{"compound": "AlGa₇As₈", "space_group": "F4̄3m", "system": "interstitial Ru, chemically ordered alloy", "method": "DD-RSH-CAM", "remark": "a lower state may be missing; this method missed its lab check on levels", "emission bandwidth at 300 K for electron capture by a center of charge +1 [eV]": 0.22}
{"compound": "Al₇ScN₈", "space_group": "Cm", "system": "Sc-site B, chemically ordered alloy", "method": "HSE06", "emission bandwidth at 300 K for electron capture by a center of charge +1 [eV]": 0.75}
{"compound": "Al₃GaP₄", "space_group": "P4̄3m", "system": "interstitial Ta, chemically ordered alloy", "method": "DD-RSH-CAM", "remark": "a lower state may be missing; this method missed its lab check on levels", "emission bandwidth at 300 K for electron capture by a center of charge +2 [eV]": 0.24}
{"compound": "normal spinel Al₂MgO₄", "system": "Mg-site Pb", "method": "HSE06", "emission bandwidth at 300 K for electron capture by a center of charge +1 [eV]": 0.78}
{"compound": "1T-HfS₂", "system": "Hf-site Cd", "method": "HSE06", "remark": "not converged with the cell's size; a charge may not be stable", "emission bandwidth at 300 K for electron capture by a center of charge -1 [eV]": 0.32}
{"compound": "rhombohedral perovskite AlLaO₃", "system": "La-site W", "method": "DD-RSH-CAM", "PL FWHM (300 K, hole capture, initial charge 0) [eV]": 0.87}
{"compound": "ZrHfO₄", "space_group": "P1̄", "system": "Hf-site Re, chemically ordered alloy", "method": "HSE06", "PL FWHM (300 K, hole capture, initial charge 0) [eV]": 0.74}
{"compound": "SnZn₂O₄", "space_group": "P4₁22", "system": "Sn-site Pt", "method": "HSE06", "remark": "the carriers may be the host's own; a charge may not be stable", "emission bandwidth at 300 K for electron capture by a center of charge +1 [eV]": 0.54}
{"compound": "tetragonal TiBaO₃", "space_group": "P4mm", "system": "Ba-site Pd", "method": "DD-RSH-CAM", "remark": "the perfect host is probably unstable at 0 K", "emission bandwidth at 300 K for electron capture by a center of charge +1 [eV]": 0.71}
{"compound": "HfO2", "space_group": "P42/nmc", "system": "Co on Hf's site", "method": "DD-RSH-CAM", "remark": "this method missed its lab check on levels", "emission bandwidth at 300 K for electron capture by a center of charge -1 [eV]": 0.78}
{"compound": "ceria (CeO2)", "space_group": "Fm-3m", "system": "interstitial P", "method": "HSE06", "remark": "a lower state may be missing; an unsure finite-size correction; this method missed its lab check on levels", "PL FWHM (300 K, hole capture, initial charge +4) [eV]": 0.67}
{"compound": "Zn₄SeS₃", "space_group": "P4̄3m", "system": "Zn-site Ti, chemically ordered alloy", "method": "HSE06", "remark": "this method missed its lab check on levels", "PL FWHM (300 K, hole capture, initial charge 0) [eV]": 0.33}
{"compound": "zinc-blende CdTe", "space_group": "F-43m", "system": "C on Cd's site", "method": "DD-RSH-CAM", "emission bandwidth at 300 K for electron capture by a center of charge +1 [eV]": 0.28}
{"compound": "Zn₇MgSe₈", "space_group": "F4̄3m", "system": "Se-site Sb, site 16e of an ordered alloy, 4 Zn neighbours, ⟨d⟩ = 2.47 Å", "method": "HSE06", "remark": "not checked against measurements", "emission bandwidth at 300 K for electron capture by a center of charge 0 [eV]": 0.37}
{"compound": "AlGa₃P₄", "space_group": "P4̄3m", "system": "Al-site Ca, chemically ordered alloy", "method": "HSE06", "remark": "not converged with the cell's size; not checked against measurements", "emission bandwidth at 300 K for electron capture by a center of charge 0 [eV]": 0.28}
{"compound": "cubic La₂O₃", "space_group": "Ia3̄", "system": "O-site B", "method": "HSE06", "remark": "an unsure finite-size correction", "PL FWHM (300 K, hole capture, initial charge +4) [eV]": 0.52}